1. wurtzite aluminum nitride [P6_3mc, #186], Mn_Al center, net spin 2 μB at charge +2 and 3 μB at charge +1: DD-r2SCAN + one-dimensional multiphonon theory with HSE06 coupling (remark: other routes probably dominate; such values missed their lab check badly, and real capture can be far faster) hole trapping cross-section at room temperature, direct multiphonon mechanism, trap charge +1 before capture 8.3e-22 cm²
2. Si(110):H (1 H per top Si) + 4.8 HCl/nm², recoil ejection of H from the surface, kick along the outward normal to the H atom, which has 1 H-Si bond to the surface and lies 0.81 Å below the highest atom, 1.25 nm² cell at 0 K, one trajectory after a recoil of 4.299 eV: r2SCAN molecular dynamics surface-normal KE of H (t = 1.92 fs) 3.71 eV, surface-normal KE of H (t = 4.11 fs) 2.31 eV, surface-normal KE of H (t = 6.99 fs) 0.98 eV, surface-normal KE of H (t = 11.06 fs) 0.44 eV, surface-normal KE of H (t = 18.39 fs) 0.23 eV, surface-normal KE of H (t = 25.87 fs) 0.19 eV